{"formula": "pristine NiAl(110)", "case": "C atom (bonded to 3 H and C) of intact adsorbed acetic acid, surface concentration Γ = 1.08 nm⁻²", "xc": "PBEsol ΔSCF on r²SCAN+rVV10 geometries", "remark": "not checked against measurements; at best metastable, as a reacted form is lower; the hole is probably overscreened in this small cell; a charge-transfer final state, so the main line may lie higher", "binding-energy shift ΔEB of the C 1s level from that of C bound to 3 H and one C in gaseous AcOH after addition of the adsorbate-free surface's work function φ [eV]": -0.44}
{"formula": "clean Co(0001)", "case": "reaction MoCl5 → MoCl4* + Cl* at a full inhibitor layer of (dimethylamino)trimethylsilane (bound by SiMe3(NMe2) → SiC5H14N* + ½ H2; 2.0 per nm²), less one molecule per cell,, cell footprint 1.47 nm², gas pressure set to 10 Pa", "xc": "transition-state theory on optB88-vdW//r²SCAN+rVV10", "remark": "not checked against measurements; the product can fall back, so it assumes a further step that takes 1 s; with estimated vibrations", "lg(r_net / s⁻¹) per site, competing pathways excluded, T = 250 °C": -1.6, "lg(r_net / s⁻¹) per site, competing pathways excluded, T = 400 °C": -1.3, "lg(r_net / s⁻¹) per site, competing pathways excluded, T = 550 °C": -1.0}
{"formula": "[Co(H2O2)(O2)(H2O)4]+ (solvent: water)", "case": "octahedral, quintet, ligand bound by 1 O and 1 OH, protonated at O and coordinated O; ligand, in any protonation state: peroxide", "xc": "ωB97M-V/SMD//B3LYP-D4 with no outer waters", "remark": "a ligand is largely a radical, so the oxidation state is only formal", "net atomic charge of cobalt from intrinsic atomic orbitals [e]": 1.41, "sum of IAO partial charges over the atoms of the H2O2 ligand [e]": -0.08, "sum of IAO partial charges over the atoms of the O2 ligand [e]": -0.74, "average intrinsic atomic orbital (IAO) charge per coordinated water molecule [e]": 0.10, "maximum hydrogen IAO charge [e]": 0.442, "electron spin population at the cobalt centre": 2.78}
{"formula": "elementary step AlH(CH3)Cl* + * → AlH(CH3)* + Cl* on Al3Ta(110) with Al termination", "xc": "harmonic transition-state theory on RPBE//rev-vdW-DF2", "log₁₀ of the forward rate constant kf (s⁻¹) at 200 °C": 9.0, "log₁₀ of the forward rate constant kf (s⁻¹) at 300 °C": 9.7, "log₁₀ of the forward rate constant kf (s⁻¹) at 400 °C": 10.2, "log10 of the reverse reaction rate per site in s⁻¹ at unit coverages and 300 °C": 12.4, "log10 of the reaction probability per gas-surface collision at 300 °C": 0.0}
{"formula": "In-Ga-Zn oxide (amorphous, 4:1:1 metal atomic ratio)", "case": "O atom (neighbours Ga at 1.96 Å (which has 4 O), Zn at 2.01 Å (4 O), In at 2.05 Å (4 O); 1.81 Å from the defect) at an O vacancy (charge +2; the missing O was bonded to 3 In and 1 Ga; nearest metals Ga at 1.6 Å, In at 2.1 Å, In at 2.5 Å, In at 2.8 Å and In at 3.3 Å)", "xc": "HSE06 ΔSCF on r²SCAN geometries", "remark": "not checked against measurements; a learned potential made the glass; without the cell's charged background, about 0.2 eV higher per unit of positive charge", "ΔBE(O 1s) relative to the O mean in the defect-free film [eV]": 0.33}
{"formula": "Ru(EtCp)2 adsorbed on Ru(10-11)", "xc": "optB88-vdW//rev-vdW-DF2", "remark": "the same calculation in rev-vdW-DF2 missed its lab check", "E_ads (negative if bound) [eV]": -1.61, "E_form (ref. Ru(s), CH4(g), H2(g)) [eV]": 12.50}
{"formula": "ZrSiO4", "sg": "I41/amd", "case": "La on Si's site", "xc": "HSE06", "remark": "less sure for a partly filled d or f shell; a charge may not be stable; the host's gap may be too narrow; not checked against measurements", "triple donor level (3+/2+) above Ev [eV]": 0.63, "triple donor level (3+/2+) below Ec [eV]": 5.82, "double donor level (2+/1+) above Ev [eV]": 0.68, "double donor level (2+/1+) below Ec [eV]": 5.77}
{"formula": "amorphous Al2O3 surface bearing 7.2 OH groups per nm²", "case": "reaction MoCl5 → MoCl4* + Cl* at a full inhibitor layer of phenol (bound by phenol + OH* → C6H5O* + H2O; 3.6 per nm²), less one molecule per cell,, 1.11 nm² supercell", "xc": "HSE06-D3(BJ)//r²SCAN+rVV10", "remark": "not checked against measurements; from a constrained structure, not a true saddle; one patch of a glass that a learned potential made; the slab has a lower form", "transition-state energy relative to the separated reactants [eV]": -0.14, "Ea from the adsorbed state [eV]": 1.36, "ETS(inhibited) − ETS(uninhibited), each at its best site [eV]": 1.83}
{"formula": "Mo(110) slab with a p(2×1) array of O adatoms in threefold-coordinated hollows (½ monolayer)", "case": "N atom (bonded to 2 C and Hf) of intact adsorbed HfCp(NMe2)3, surface concentration Γ = 0.89 nm⁻²", "xc": "r²SCAN ΔSCF on r²SCAN+rVV10 geometries", "remark": "its lab check passed, but had no case like this; at best metastable, as a reacted form is lower; the hole is probably overscreened in this small cell", "N 1s XPS peak position on a Fermi-referenced binding-energy scale calibrated with one measured line [eV]": 397.81}
{"formula": "hydrogenated amorphous silicon carbide (SiC:H) with 42% H (modelled as Si40C44H60)", "case": "one HCl molecule, at one cell's lowest site, centred 1.76 Å from the nearest atom of the undisturbed glass, closest contact H to H 1.44 Å", "xc": "r²SCAN+rVV10", "remark": "not checked against measurements; the glass is a bond-switching model; for the intact gas, which may also react with the glass", "incorporation energy E_inc (free-gas reference, negative means bound) [eV]": 0.24, "ZPE term in the dissolution energy [eV]": 0.06}
{"formula": "a-Si3N4 slab terminated by NH2 (4.3 nm⁻²) and NH (4.3 nm⁻²)", "case": "reaction [C4H7O2]* + MoO2Cl2 → Cl* + [C4H7O2]MoO2Cl at a full inhibitor layer of butanoic acid (bound by nPrCOOH + NH2* → C4H7O2* + NH3; 4.3 per nm²), 1.16 nm² supercell", "xc": "r²SCAN+rVV10", "remark": "not checked against measurements; a higher saddle may lie on the way; from a constrained structure, not a true saddle; its edge-sharing tetrahedra may be unusually reactive; one patch of a glass that a learned potential made; other bonds change too; the slab has a lower form; the true top may be higher", "transition-state energy relative to the separated reactants [eV]": 2.37, "Ea from the adsorbed state [eV]": 3.34}
{"formula": "O-enriched TiN(001)/monoclinic ZrO2(010)/TiN(001) heterostructure (O excess of 5.5 nm⁻²)", "case": "Ti atom (bonded to 2 O at 1.81 to 2.21 Å and 4 N at 2.06 to 2.22 Å; 2.2 Å from the defect's centre; in the electrode's outer plane) at an N vacancy (in the electrode's outer plane) in a stack", "xc": "LAK ΔSCF on r²SCAN geometries", "remark": "atoms' shifts narrowly missed their lab check; one small model of the interface; includes a wider rearrangement of the stack; atoms move off their sites", "Fermi-level-referenced Ti 2p3/2 binding energy (calibrated with one measured line) [eV]": 455.84, "ΔEB(Ti 2p) relative to the electrode-interior average without the defect [eV]": 0.92}
{"formula": "amorphous oxide of In and Ga in the atomic ratio 1:1", "case": "O atom (bonded to 3 In at 2.06 to 2.12 Å), defect-free, melt-quenched sample 1", "xc": "HSE06 on r²SCAN geometries", "remark": "such values missed their lab check; a learned potential made the glass", "electric quadrupole coupling constant C_Q of the O-17 nucleus [MHz]": 4.85}
{"formula": "a-InGaZnO4 (low density, 5.24 g/cc)", "case": "In atom (bonded to 5 O; 3.80 Å from the defect) at an O vacancy (charge 0; the missing O was bonded to 2 In, 1 Ga and 1 Zn; nearest metals Ga at 1.6 Å, Zn at 1.7 Å, In at 2.5 Å, In at 3.2 Å and Ga at 3.8 Å)", "xc": "LAK on r²SCAN geometries", "remark": "such values missed their lab check, which had only other elements; a learned potential made the glass", "¹¹⁵In C_Q [MHz]": 216}
{"formula": "bond cleavage in CH3C(CH2)CH3* yielding CH3C(CH)CH3* and H* on the Mo/N-terminated (001) facet of β-phase Mo2N", "xc": "optB88-vdW//rev-vdW-DF2", "remark": "not checked against measurements", "ΔEr (each adsorbed species calculated separately) [eV]": 0.09}
{"formula": "MoOCl4 + AlI3 → MoOCl3I + AlClI2 (gas-phase ligand exchange)", "xc": "transition-state theory with Eckart tunneling on ωB97M-V//ωB97X-D3(BJ)", "remark": "not checked against measurements; part of the path wasn't followed, so the barrier may be higher; overstated, as the saddle lies below the reactants", "log₁₀ reaction probability per collision (100 °C, high-pressure limit)": -0.7, "log₁₀ reaction probability per collision (200 °C, high-pressure limit)": -1.8, "log₁₀ reaction probability per collision (300 °C, high-pressure limit)": -2.5, "log₁₀ reaction probability per collision (400 °C, high-pressure limit)": -3.0}
{"formula": "gas-phase dissociation AlH3(NMe3) → AlH2(NMe3) + H", "xc": "r²SCAN-D4//ωB97X-D3(BJ)", "remark": "not checked against measurements", "0 K bond dissociation energy [eV]": 3.58}
{"formula": "C at the Σ9 (111)/(-1-15)[1-10] asymmetric tilt grain boundary in fcc Cu", "case": "interstitial solute, 3.01×10¹⁴ atoms/cm²", "xc": "LAK + Landauer transport", "remark": "the same calculation in r2SCAN missed its lab check on pure metals' clean boundaries; a lower structure may exist; may not be converged", "impurity-induced excess boundary resistance (resistance × area) [fΩ m²]": 0.24, "specific resistance [fΩ m²]": 0.386, "1 − T̄ for electrons incident from the (111) grain (T̄ = mean transmission probability) [%]": 29.8, "1 − T̄ for electrons incident from the (-1-15) grain (T̄ = mean transmission probability) [%]": 30.6, "Landauer conductance per unit area [×10¹⁵ S/m²]": 0.7823}
{"formula": "intermediate in the aqueous cleavage of the Si-O bond of Si(OH)3-OSi(OH)3 (a cluster model of SiO2) by water", "case": "3 further explicit waters, in pure water, associative path; at this point: adduct", "xc": "ωB97M-V/SMD//B3LYP-D4", "Si-O Wiberg bond order (bond to the leaving group)": 0.63, "q_IAO(central Si) [e]": 1.87, "IAO partial charge of the leaving oxygen atom [e]": -1.03}
{"formula": "SiGe (space group F-43m) doped with 3.7×10²⁰ cm⁻³ Sb occupying 1.56% of the Si sublattice", "case": "chemically ordered alloy, periodic neutral impurities, r2SCAN lattice of the undoped host, spin-orbit coupling neglected", "xc": "HSE06 on r²SCAN geometries", "remark": "not checked against measurements", "scattering potential of the dopant for conduction electrons (product of cell volume and r.m.s. matrix element, wave vector change 0.57 Å⁻¹, 0.04 eV from the band edge) [eV Å³]": 3}
{"formula": "amorphous In-Ga-Zn oxide (In:Ga:Zn = 1:3:2)", "case": "O atom (bonded to 1 In, 1 Ga and 2 Zn; to 1 In, 1 Ga and 1 Zn without the defect; 3.06 Å from the defect) at an O vacancy holding one H (charge -1; as H on metal; the missing O was bonded to 1 In and 2 Ga; nearest metals Ga at 1.5 Å, Ga at 1.7 Å, In at 2.7 Å, Zn at 3.1 Å and In at 3.5 Å)", "xc": "HSE06 on r²SCAN geometries", "remark": "such values missed their lab check; a learned potential made the glass; metals trap two of the electrons, and in HSE06 such forms are almost never as stable as charge +1", "electric quadrupole coupling constant C_Q of the O-17 nucleus [MHz]": -2.93}
{"formula": "B2 AgCd", "case": "r2SCAN-optimized geometry", "xc": "r²SCAN", "remark": "the lattice has imaginary phonons at 295 K in one or more functionals", "average carrier speed at the Fermi level [×10⁵ m/s]": 16.0}
{"formula": "In-Ga-Zn oxide (amorphous, 1:2:1 metal atomic ratio)", "case": "In atom (with a share of the trapped electrons; neighbours O at 2.14, 2.21, 2.33 and 2.42 Å; nearest metal Zn at 2.57 Å; 2.78 Å from the defect) at interstitial H (charge -1; as a hydroxyl; nearest metals Ga at 2.5 Å, Ga at 2.6 Å, Zn at 2.6 Å, In at 2.8 Å and Ga at 2.8 Å)", "xc": "HSE06 ΔSCF on r²SCAN geometries", "remark": "not checked against measurements; a learned potential made the glass; it may ionize in a larger cell; metals trap two of the electrons, and in HSE06 such forms are almost never as stable as charge +1; without the cell's charged background, about 0.2 eV higher per unit of positive charge", "ΔBE(In 3d) relative to the In mean in the defect-free film [eV]": -0.99}
{"formula": "wurtzite GaN", "sg": "P63mc", "case": "interstitial F next to interstitial F, charge -1, spin 1/2, about Cs symmetry, nucleus: Ga with 4 N at 1.92 to 1.95 Å, 4.02 Å from the atom with the most spin, mean of 2 alike", "xc": "DD-PBE0 on HSE06 geometries", "remark": "the isotropic part lacks core polarization", "A_iso(⁶⁹Ga) [MHz]": -3.09, "dipolar hyperfine coupling T(⁶⁹Ga) (A∥ = A_iso + 2T) [MHz]": 1.05}
{"formula": "In-Ga-Zn oxide (amorphous, 1:4:1 metal atomic ratio)", "case": "H atom (neighbours Zn at 1.70 Å (which has 3 O), In at 2.04 Å (4 O); nearest O at 2.66 and 2.71 Å) at an O vacancy holding one H (charge 0; as H on metal; the missing O was bonded to 1 In, 1 Ga and 1 Zn; nearest metals Ga at 1.7 Å, In at 1.8 Å, Zn at 2.1 Å, Ga at 3.5 Å and Zn at 3.6 Å)", "xc": "LAK on r²SCAN geometries", "remark": "not checked against measurements; a learned potential made the glass; it may ionize in a larger cell; this form is never the stable one in HSE06", "¹H isotropic hyperfine coupling constant [MHz]": 280, "smallest-magnitude principal value of the ¹H hyperfine tensor [MHz]": 275, "principal value of A(¹H) with the second-largest magnitude [MHz]": 277, "¹H hyperfine coupling tensor principal component (largest in magnitude) [MHz]": 288}
{"formula": "zinc-blende InP", "sg": "No. 216", "case": "Sb_In, neutral charge state, defect density 1×10²⁰ cm⁻³", "xc": "r²SCAN + T-matrix and Boltzmann transport", "remark": "this method missed its lab check", "κ_lat at 300 K with the defects modeled as pure mass disorder [W/(m K)]": 63.1, "κ_lat at 300 K with the defect modeled as a pure force-constant perturbation [W/(m K)]": 17.2}
{"formula": "NiAs-type PtBi", "sg": "P63/mmc", "xc": "r²SCAN", "remark": "not checked against measurements", "spin-summed Fermi surface area [Å⁻²]": 30.9, "average carrier speed at the Fermi level [×10⁵ m/s]": 10.5, "N(EF) [states/(eV atom)]": 0.439}
{"formula": "hexagonal Si2Ta", "sg": "No. 180", "case": "vacancies created by randomly removing Ta atoms, Ta-site fraction 37%, overall site fraction 12.2/100", "xc": "r²SCAN on PBEsol geometries", "estimated relative weight of Ta states in the Fermi-level PDOS [%]": 66, "estimated relative weight of Si states in the Fermi-level PDOS [%]": 34}
{"formula": "SiI3OC(CH3)(CHC(CH3)(O)) adsorbed at the Ni/Si-terminated (111) face of NiSi", "xc": "detailed balance with unit sticking on rev-vdW-DF2", "remark": "this method missed its lab check on binding energies; a lower, chelated state may have been missed", "desorption rate constant at 200 °C, log10(k/s⁻¹)": -4.9, "desorption rate constant at 300 °C, log10(k/s⁻¹)": -0.6, "desorption rate constant at 400 °C, log10(k/s⁻¹)": 2.4}
{"formula": "2H-Se2W", "case": "Hf_W", "xc": "G₀W₀@r²SCAN + r²SCAN+rVV10 relaxation energies", "remark": "spin-orbit coupling matters here, and is left out; less sure for a partly filled d or f shell; not converged with the cell's size; not checked against measurements", "double acceptor level (1−/2−) above Ev [eV]": 0.79}
{"formula": "zinc-blende AlAs", "sg": "F-43m", "case": "Zn on Al's site, charge -1, no free-carrier scattering, 1e20 defects/cm³", "xc": "PBEsol (partly with r²SCAN force constants) + T-matrix and Boltzmann transport", "remark": "the same calculation in r2SCAN missed its lab check on dopants that give free carriers", "κ_lat at 300 K with the defects modeled as pure mass disorder [W/(m K)]": 53.6}
{"formula": "magnesium- and molybdenum-codoped wurtzite GaN, with 6.25% and 2.08% of cation sites occupied, respectively", "case": "zero pressure, one Ga44Mg3MoN48 SQS", "xc": "r²SCAN+rVV10", "remark": "not checked against measurements", "lattice parameter a [Å]": 3.194, "unit-cell dimension along the c axis [Å]": 5.184}